adlayer of Cp on Al-terminated D023-ZrAl3(110), 2.45 nm² cell | RPBE//rev-vdW-DF2 (remark: not checked against measurements) | mean formation energy per adsorbate (3.7 per nm², against CH4(g) and H2(g)) 6.68 eV | mean formation energy per adsorbate (4.1 per nm², against CH4(g) and H2(g)) 6.83 eV | mean formation energy per adsorbate (4.5 per nm², against CH4(g) and H2(g)) 7.03 eV | mean formation energy per adsorbate (4.9 per nm², against CH4(g) and H2(g)) 7.29 eV
Ni₂Al₃(10-11)-Al surface carrying an atomic Ni adlayer, 1.21 nm² cell | optB88-vdW//rev-vdW-DF2 (remark: not checked against measurements; lies above a mixture of thinner and denser layers in rev-vdW-DF2) | mean formation energy per adsorbate (14.9 per nm², against Ni(s)) -0.09 eV | mean formation energy per adsorbate (16.5 per nm², against Ni(s)) -0.06 eV
an adlayer of atomic O on Al/Cu-terminated η2-CuAl(001) (axes b < c < a), 1.23 nm² cell | rev-vdW-DF2 (remark: not checked against measurements; lies above a mixture of thinner and denser layers in rev-vdW-DF2) | mean formation energy per adsorbate (2.4 per nm², against O2(g)) -3.83 eV
NiAl(100)-Al surface carrying an atomic Cl adlayer, 1.0 nm² cell | RPBE//rev-vdW-DF2 (remark: not checked against measurements) | mean formation energy per adsorbate (1.0 per nm², against Cl2(g)) -2.58 eV | mean formation energy per adsorbate (3.0 per nm², against Cl2(g)) -2.59 eV | mean formation energy per adsorbate (5.0 per nm², against Cl2(g)) -2.55 eV | mean formation energy per adsorbate (7.0 per nm², against Cl2(g)) -2.45 eV | mean formation energy per adsorbate (8.0 per nm², against Cl2(g)) -2.39 eV | mean formation energy per adsorbate (9.0 per nm², against Cl2(g)) -2.32 eV